First-principles data

Rh₄LaAs₃ (P4/mmm, #123) was studied in DFT (r2SCAN), where its 5d orbital population per La atom (occupied states) equals 2.1, its occupied La 5d band center relative to the Fermi level equals -2.95 eV, its 4f orbital population per La atom (occupied states) equals 0.2, its occupied La 4f band center relative to the Fermi level equals -1.83 eV, its 4d orbital population per Rh atom (occupied states) equals 8.2 and its occupied Rh 4d band center relative to the Fermi level equals -3.05 eV.

Within DFT (r2SCAN), Zn₆As₅ (R3̄c, #167) is found to have a 3d orbital population per Zn atom (occupied states) of 10, an occupied Zn 3d band center relative to the Fermi level of -6.88 eV, a 4s orbital population per As atom (occupied states) of 1.8, an occupied As 4s band center relative to the Fermi level of -10.49 eV, a 4p orbital population per As atom (occupied states) of 4.3 and an occupied As 4p band center relative to the Fermi level of -2.50 eV.

MoTaTi (C2/m, #12) was studied in DFT (r2SCAN), where its shortest Mo–Mo bond length equals 2.69 angstrom, its NN Ti–Mo separation equals 2.70 angstrom and its NN Ta–Mo separation equals 2.73 angstrom.

MnCuTlCl₆ (C2, #5) was studied in r2SCAN+U+rVV10, where its Cu-site μ_spin magnitude (incl. SOC) equals 0.57 μ_B, its Mn-site μ_spin magnitude (incl. SOC) equals 3.81 μ_B and its total m_s (with SOC) equals 5.00 μB per formula unit.

Pd₂PrGe (Pnma, #62) was studied in DFT (r2SCAN), where its ħω_p equals 2.30 eV, its square root of the mean-square Fermi velocity equals 3.16 ×10⁵ m/s, its electrical resistivity times electron MFP equals 31.2 ×10⁻¹⁶ Ω m², its minimum plasma frequency equals 1.74 eV, its highest plasma frequency ω_p in any direction equals 2.57 eV and its product of resistivity and electron mean free path along the most favourable axis equals 25.0 ×10⁻¹⁶ Ω m².

Within r2SCAN+rVV10, C₁₄H₂₄Cu₂O₂₂ (P1̄, #2) is found to have a m(Cu) of 0.71 μ_B.

Within r2SCAN+U shifted to the HSE06 gap, CrPuO3 (Pnma) is found to have a calculated energy difference ΔE (absorption onset minus band gap) of 0.23 eV, an absorption threshold for vertical transitions at α = 10 μm⁻¹ of 3.13 eV, a 589 nm absorption coefficient due to k-conserving transitions of 0.00 per μm and a maximum theoretical PV efficiency for a 0.5-micrometer-thick absorber (direct absorption only) of 7.6 %.

Al₈Ni₄Hf (I4/mmm, #139) was studied in DFT (r2SCAN), where its interband imaginary permittivity ε″ at 0.5 eV equals 77, its interband imaginary permittivity ε″ at 0.75 eV equals 48, its interband imaginary permittivity ε″ at 1 eV equals 38, its interband imaginary permittivity ε″ at 1.25 eV equals 29, its interband imaginary permittivity ε″ at 1.5 eV equals 25 and its interband imaginary permittivity ε″ at 2 eV equals 19.

Within DFT (r2SCAN), Ga₁₀PtSr₂ (I4/mmm, #139) is found to have a Fermi-level density of states of 0.28 per eV per atom.

Within DFT (r2SCAN), Sc4CSe (C2/c) is found to have a N_3d(E_F) of Sc in states/(eV·Sc atom) of 1.00, a N_2p(E_F) of C in states/(eV·C atom) of 0.090 and a N_4p(E_F) of Se in states/(eV·Se atom) of 0.033.

Within r2SCAN+U, FeCr2O4 (I41/amd) is found to have a valence-band hole effective mass within the ab plane of 4.9 m_e and a c-axis hole mass m_h,c of 22 m_e.

Within r2SCAN+rVV10, SbAs (C2/m, #12) is found to have a total solar absorptance of an opaque surface of 51 %, a luminous transmittance of a 10 nm thick film of 16 %, a hyperbolic spectral bandwidth Δ(ħω) of 0.00 eV and a ⟨ε_2^inter⟩ (800–2500 nm) of 9.3.

Sr5Pd2Au (I4/mcm) was studied in DFT (r2SCAN), where its N_4d(E_F) of Sr in states/(eV·Sr atom) equals 0.66, its N_4d(E_F) of Pd in states/(eV·Pd atom) equals 0.11 and its N_5d(E_F) of Au in states/(eV·Au atom) equals 0.043.

Within r2SCAN+rVV10, GeP2 (Pbam) is found to have a heat of formation of -0.01 eV per atom.

Within r2SCAN+rVV10, BiLa₄Sb₂N₂ (C2/m, #12) is found to have an electric field gradient V_zz at Bi of 123 ×10²¹ V/m², a Bi quadrupolar asymmetry parameter η_Q of 0.25, an absolute value of eQV_zz/h at the bismuth nucleus of 1250 MHz, a highest zero-field quadrupole resonance frequency of the Bi nuclei of 207 MHz, an electric field gradient V_zz at Sb of -19.1 ×10²¹ V/m² and a Sb quadrupolar asymmetry parameter η_Q of 0.50.

Ga₄PtNiY₂ (Amm2, #38) was studied in DFT (r2SCAN), where its shortest Ga–Ga bond length equals 2.50 angstrom, its NN Ni–Ga separation equals 2.50 angstrom, its NN Pt–Ga separation equals 2.61 angstrom, its NN Y–Ni separation equals 2.87 angstrom and its NN Y–Pt separation equals 2.89 angstrom.